Crystal & Space group & Case & Theory & Remark & Result \\
\hline
BeMn$_{3}$B$_{16}$ & P2/m, No. 10 & - & r2SCAN meta-GGA & - & shear modulus 234 GPa; Young's modulus 539 GPa \\
SnBiTe$_{3}$ & P-31m, No. 162 & - & r2SCAN+rVV10 & - & energy above competing phases 47 meV/atom \\
Fe$_{4}$Mn$_{4}$Ti$_{3}$Zr & P-4m2, No. 115 & (1 1 0)-oriented surface & r2SCAN meta-GGA & - & work function 3.88 eV \\
Th2Tc3Co & C2/m & - & r2SCAN meta-GGA & - & energy of formation -0.11 eV/atom \\
cesium platinide & P6$_{3}$/mmc, No. 194 & nonmagnetic calculation & r2SCAN meta-GGA & - & density 6.71 g/cm³; cohesive energy 2.43 eV/atom \\
Ni$_{3}$Cu$_{2}$S$_{4}$ & C2, No. 5 & - & r2SCAN+rVV10 & the magnetic order is undecided & net moment 0.00 μB/atom \\
ZrGaO$_{4}$ & I4/mcm, No. 140 & - & r2SCAN meta-GGA & - & energy of formation -2.42 eV/atom \\
WV$_{8}$Ge & P2/m, No. 10 & (1 0 0)-oriented surface & r2SCAN meta-GGA & - & surface energy 2.49 J/m2 \\
AlCoMn$_{2}$ & F-43m, No. 216 & (1 1 1)-oriented surface & r2SCAN meta-GGA & - & surface energy 2.41 J/m2 \\
Ni$_{4}$ScSi$_{3}$ & Cm, No. 8 & - & r2SCAN meta-GGA & - & net moment 0.00 μB/atom \\
Ga$_{3}$Ge$_{2}$ & I4/mmm, No. 139 & - & r2SCAN meta-GGA & - & density 5.72 g/cm³; energy above competing phases 231 meV/atom; cohesive energy 3.02 eV/atom; states at Fermi level 0.33 per eV per atom \\
Al$_{6}$Ni$_{4}$Mn & Immm, No. 71 & - & DFT (PBEsol) & - & shear modulus 86 GPa; Young's modulus 217 GPa \\
AlCu$_{3}$O$_{6}$ & Ia-3, No. 206 & - & r2SCAN meta-GGA & - & largest atomic moment 0.91 μB; magnetisation 0.00 T; lead of parallel spins over the best other order -25 meV per magnetic atom \\
Co3Ni & P63/mmc & - & r2SCAN meta-GGA & - & calculated band gap 0.00 eV \\
LiB$_{2}$C$_{5}$N & Imm2, No. 44 & - & r2SCAN meta-GGA & - & density 2.01 g/cm³; energy above competing phases 65 meV/atom; cohesive energy 6.70 eV/atom \\
InFe$_{3}$O$_{6}$ & Ia-3, No. 206 & - & r2SCAN+U & - & density 5.66 g/cm³; energy above competing phases 55 meV/atom \\